First-principles data

formula & symmetry & case & theory & remark & result \\
\hline
monoclinic hafnia & P2_1/c & niobium–silicon defect pair (Nb_Hf–Si_Hf), net spin moment: 1 μB for charge +2, 0 μB for charge +1 & HISS & the same atoms are lower as another defect; the host also self-traps holes; such values missed their lab check & vertical hole photoionization energy of the defect in charge state +2 2.46 eV \\
HfZrO4 & Pc & Zn on Hf's site, net spin 1 μB at charge -1 and 0 μB at charge -2 & HSE06 & one charge is never the lowest (negative U); the host also self-traps holes; such energies were too low in their lab check & vertical hole photoionization energy of the defect in charge state -1 2.42 eV \\
rutile titania & - & platinum-on-titanium substitution, net spin moment: 0 μB for charge 0, 1 μB for charge -1 & DD-r2SCAN & depends on the cell's size; such values missed their lab check & vertical excitation energy from the defect level to the CBM, initial charge state -1 1.37 eV \\
silicon & - & carbon–chlorine defect pair (C_Si–Cl_i), overall spin moment 1 μB when the defect charge is 0, 0 μB when it is -1, metastable arrangement when it is 0 & DD-r2SCAN & it has rearranged away from the named sites; such values missed their lab check & vertical excitation energy from the defect level to the CBM, initial charge state -1 0.34 eV; vertical PL energy, valence band hole captured by the defect at q = -1 0.81 eV \\